stannite-type Ag2S4SnZn / HSEsol / E_f -0.48 eV per atom
N3Sc2Y [P-3m1] / DFT-HSE06 / lattice thermal conductivity along the most conductive direction at 300 K from the Boltzmann transport equation with HSE06 16.77 W/m-K
C6Ca3Fe2MgO18 [P-1] / r2SCAN+U / bulk modulus K 100 GPa
alpha-B3LaO6 / Meep, on r2SCAN with the gap of HSE06 / metalens zone efficiency at 365 nm 30.9 %
CsTmS2 [R-3m] / rev-vdW-DF2 (remark: 4f moments left out) / net magnetization 0.00 Bohr magnetons per atom
Ca3Fe2O12Re2 (001) surface [P1] / DFT-r2SCAN (remark: perhaps lowered by a distortion) / surface energy 0.94 J/m^2
La6N5 [P-3m1] / r2SCAN+rVV10 / net magnetization 0.00 Bohr magnetons per atom
Hf2CuSi4 [Cmcm], (101) surface / r2SCAN+rVV10 / surface energy 2.15 J/m^2
ordered CdTe0.25Se0.75 [Pmm2] / r2SCAN+rVV10 / calculated band-gap energy 0.82 eV
B3Ru7 [P63mc] / DFT-r2SCAN / lowest principal value of ρe-ph at 300 K from r2SCAN with any correction for spin-orbit interaction 107.11 micro-ohm cm
CuIn5Se4S4 [C2] / DFT-HSE06 / atomic volume 26.8 A^3/atom
As3CsSi3 [Pbam] / DFT-r2SCAN / κ-weighted median phonon MFP (r2SCAN, BTE, 300 K) 12.9 nm / mean κ_lat at 300 K with no phonon–isotope scattering (r2SCAN phonon BTE) 2.31 W/m-K / four-phonon scattering rate of heat-carrying phonons normalized to their total rate at 300 K (Boltzmann equation, r2SCAN functional) 9.6 % / relative increase in r²SCAN κ_lat at T = 300 K on removing phonon-isotope scattering 1.2 %
Mg2RuSn [F-43m] / r2SCAN, from the Fermi surface / average plasma frequency ωp 5.45 eV
AuIn2Na [Cmcm] / linear response in r2SCAN / electron-phonon coupling constant λ (r2SCAN) 0.38
Mg3N4Tc [Pmn21] / DFT-r2SCAN / net magnetization 0.12 Bohr magnetons per atom
GeO4Zr [Cmmm] / DFT-r2SCAN / shear modulus G 115 GPa / E 296 GPa
Ag2GeMgS4 [P-42m] / DFT-r2SCAN / E_f -0.62 eV per atom
rhombohedral perovskite AlLaO3 / G₀W₀@r2SCAN (with r2SCAN's spin-orbit coupling added) / calculated direct bandgap Eg,dir (G0W0 with SOC) 6.12 eV / calculated ΔEg (direct minus fundamental, SOC-corrected G0W0) 0.07 eV
YPb2 [Cmcm], (151) surface / DFT-r2SCAN (remark: perhaps lowered by a distortion) / surface energy 0.75 J/m^2
BCLi [P63/mmc] / DFT-r2SCAN / calculated Eg^dir 1.61 eV
tetragonal Mg2O4Ti / TASK / calculated band-gap energy 4.43 eV
Rh3Sn5Tb2 [Cmc21] / DFT-r2SCAN (remark: 4f moments left out) / net magnetization 0.00 Bohr magnetons per atom
Al2Mg2Te5 [P-3m1] / DFT-HSE06 / calculated Eg^dir 1.53 eV
GeS3Y4 [Cmmm] / DFT-r2SCAN / mass per unit volume 4.87 g/cc / energy above the lowest-energy combination of other phases 17 meV per atom / E_coh 5.67 eV per atom / electronic DOS g(EF) 0.30 per eV per atom